Calculated properties

- magnesium ditantalate (space group Pbcn, orthorhombic): r2SCAN meta-GGA Mg-site Vzz -0.47 ×10²¹ V/m², Mg-site field-gradient asymmetry parameter 0.67, unsigned quadrupole coupling constant (QCC) of Mg 2.25 MHz, highest-frequency Mg NQR line 0.629 MHz, Ta-site Vzz 15.6 ×10²¹ V/m², Ta-site field-gradient asymmetry parameter 0.50